Simulation summary

r2SCAN, with faces that a learned potential relaxed and DFT didn't predicts that NaSc6N2 [No. 143] has a formation energy of a 5 nm particle, from slabs that a learned potential relaxed and DFT didn't of -0.770 eV per atom. r2SCAN, with faces that a learned potential relaxed and DFT didn't predicts that LiZr3Al2N [Fd-3m] has a formation energy of a 5 nm particle, from slabs that a learned potential relaxed and DFT didn't of -0.590 eV per atom. r2SCAN+U, with faces that a learned potential relaxed and DFT didn't gives CaNi3O6 [No. 176] a formation energy of a 5 nm particle, from slabs that a learned potential relaxed and DFT didn't of -1.309 eV per atom. r2SCAN, with faces that a learned potential relaxed and DFT didn't gives BaGdCo3B3F [No. 129] a formation energy of a 5 nm particle, from slabs that a learned potential relaxed and DFT didn't of -0.850 eV per atom. r2SCAN, with faces that a learned potential relaxed and DFT didn't predicts that SrPt2Si2 [No. 129] (face: (0 0 1)) has a formation energy of a 5 nm particle, from slabs that a learned potential relaxed and DFT didn't of -0.790 eV per atom. r2SCAN, with faces that a learned potential relaxed and DFT didn't gives Ta8CoSiSb4H2 [No. 97] (face: (0 0 1)) a formation energy of a 5 nm particle, from slabs that a learned potential relaxed and DFT didn't of 0.227 eV per atom. r2SCAN+U, with faces that a learned potential relaxed and DFT didn't gives Fe2O3 [No. 12] a formation energy of a 5 nm particle, from slabs that a learned potential relaxed and DFT didn't of -1.548 eV per atom. r2SCAN+rVV10, with faces that a learned potential relaxed and DFT didn't gives Li2Co2Ga3 [No. 139] a formation energy of a 5 nm particle, from slabs that a learned potential relaxed and DFT didn't of -0.097 eV per atom. r2SCAN+rVV10, with faces that a learned potential relaxed and DFT didn't gives NaAl3As2Te2 [P-4m2] (face: (1 1 4)) a formation energy of a 5 nm particle, from slabs that a learned potential relaxed and DFT didn't of -0.540 eV per atom. r2SCAN+rVV10, with faces that a learned potential relaxed and DFT didn't predicts that BiO2 [No. 83] has a formation energy of a 5 nm particle, from slabs that a learned potential relaxed and DFT didn't of -0.934 eV per atom. r2SCAN, with faces that a learned potential relaxed and DFT didn't predicts that Ba3SiO5 [I4/mcm] (face: (0 0 1)) has a formation energy of a 5 nm particle, from slabs that a learned potential relaxed and DFT didn't of -3.030 eV per atom. r2SCAN, with faces that a learned potential relaxed and DFT didn't predicts that RbInO2 [C2/c] has a formation energy of a 5 nm particle, from slabs that a learned potential relaxed and DFT didn't of -1.469 eV per atom. optB86b-vdW, with faces that a learned potential relaxed and DFT didn't predicts that AgPdTe4 [No. 164] has a formation energy of a 5 nm particle, from slabs that a learned potential relaxed and DFT didn't of -0.052 eV per atom. r2SCAN, with faces that a learned potential relaxed and DFT didn't gives Sr5Ta4O15 [No. 165] a formation energy of a 5 nm particle, from slabs that a learned potential relaxed and DFT didn't of -3.198 eV per atom. r2SCAN, with faces that a learned potential relaxed and DFT didn't gives LiIr2Ge [No. 225] a formation energy of a 5 nm particle, from slabs that a learned potential relaxed and DFT didn't of -0.200 eV per atom. r2SCAN+D4, with faces that a learned potential relaxed and DFT didn't gives Y2C electride [R-3m] a formation energy of a 5 nm particle, from slabs that a learned potential relaxed and DFT didn't of -0.200 eV per atom. r2SCAN+rVV10, with faces that a learned potential relaxed and DFT didn't predicts that Sr3Cu2Sn2P4 [No. 166] has a formation energy of a 5 nm particle, from slabs that a learned potential relaxed and DFT didn't of -0.689 eV per atom. r2SCAN+rVV10, with faces that a learned potential relaxed and DFT didn't predicts that CdIn2SnP4 [No. 121] has a formation energy of a 5 nm particle, from slabs that a learned potential relaxed and DFT didn't of -0.076 eV per atom. r2SCAN+rVV10, with faces that a learned potential relaxed and DFT didn't gives Rb2Mg7Te8 [No. 115] a formation energy of a 5 nm particle, from slabs that a learned potential relaxed and DFT didn't of -0.949 eV per atom. r2SCAN, with faces that a learned potential relaxed and DFT didn't gives ScV2O4 [No. 227] a formation energy of a 5 nm particle, from slabs that a learned potential relaxed and DFT didn't of -2.819 eV per atom. r2SCAN+rVV10, with faces that a learned potential relaxed and DFT didn't gives CaY2AlO5Cl [No. 129] a formation energy of a 5 nm particle, from slabs that a learned potential relaxed and DFT didn't of -3.428 eV per atom. r2SCAN+rVV10, with faces that a learned potential relaxed and DFT didn't gives Cs2Ga2Te5 [C2/c] a formation energy of a 5 nm particle, from slabs that a learned potential relaxed and DFT didn't of -0.705 eV per atom. r2SCAN+rVV10, with faces that a learned potential relaxed and DFT didn't predicts that BaHf2SnSe2S4 [No. 31] has a formation energy of a 5 nm particle, from slabs that a learned potential relaxed and DFT didn't of -1.533 eV per atom. r2SCAN, with faces that a learned potential relaxed and DFT didn't predicts that Nb4N5 [No. 87] has a formation energy of a 5 nm particle, from slabs that a learned potential relaxed and DFT didn't of -1.051 eV per atom. r2SCAN+rVV10, with faces that a learned potential relaxed and DFT didn't predicts that CsHf12Sb6P6Te3 [No. 157] has a formation energy of a 5 nm particle, from slabs that a learned potential relaxed and DFT didn't of -0.898 eV per atom. r2SCAN, with faces that a learned potential relaxed and DFT didn't gives BaNbF7 [No. 205] a formation energy of a 5 nm particle, from slabs that a learned potential relaxed and DFT didn't of -3.715 eV per atom. r2SCAN+rVV10, with faces that a learned potential relaxed and DFT didn't gives NaSnSi3P4 [No. 12] a formation energy of a 5 nm particle, from slabs that a learned potential relaxed and DFT didn't of -0.184 eV per atom. r2SCAN, with faces that a learned potential relaxed and DFT didn't predicts that Sr5Tl3H [No. 140] (face: (0 0 1)) has a formation energy of a 5 nm particle, from slabs that a learned potential relaxed and DFT didn't of -0.304 eV per atom. r2SCAN+rVV10, with faces that a learned potential relaxed and DFT didn't gives SrScSb [No. 129] a formation energy of a 5 nm particle, from slabs that a learned potential relaxed and DFT didn't of -0.787 eV per atom. r2SCAN, with faces that a learned potential relaxed and DFT didn't predicts that BaIrO3 [No. 62] has a formation energy of a 5 nm particle, from slabs that a learned potential relaxed and DFT didn't of -1.715 eV per atom. r2SCAN, with faces that a learned potential relaxed and DFT didn't predicts that LaNb3O9 [No. 176] has a formation energy of a 5 nm particle, from slabs that a learned potential relaxed and DFT didn't of -2.827 eV per atom. r2SCAN, with faces that a learned potential relaxed and DFT didn't gives Ti31S32 [No. 8] a formation energy of a 5 nm particle, from slabs that a learned potential relaxed and DFT didn't of -1.452 eV per atom.